DFT (r2SCAN) gives TaIr2 in I41/amd a heat of formation of -0.7 eV/atom. r2SCAN+U gives Al₄B₄O₁₈Ti₃ in P2₁/c (no spin) a heat of formation of -3.1 eV/atom. DFT (r2SCAN) predicts that Mg7In4 in P-6m2 has a magnetization M of 0.0 μB per atom. DFT (r2SCAN) predicts that barium manganese arsenide in I4/mmm has a theoretical density of 5.63 g cm⁻³, an energy relative to competing phases of -182 meV per atom and a cohesive energy E_c of 3.84 eV/atom.